Computed values

compound  system  theory  remark  lg of the substrate-to-substrate uptake rate ratio, Co(0001) divided by SiOCH, T = 150 °C
uncovered Co(0001) compared with a SiOCH surrogate, methylated amorphous SiO₂ carrying 2.8 Si-bound CH₃ and 1.4 OH per nm²  initial uptake of tricarbonyl(2,3-dimethylbutadiene)ruthenium with no inhibitor, p_precursor = 10 Pa  transition-state theory on rev-vdW-DF2//r2SCAN+rVV10 (no better than guessing on published processes)  this method missed its lab check on sticking probabilities; first steps on ideal surfaces, not a film's selectivity; one patch of a glass that a learned potential made; the slab may have a lower form; this approach missed its lab check on selectivity; uptake on Co(0001) may be too high; uptake on SiOCH may be too low  14.3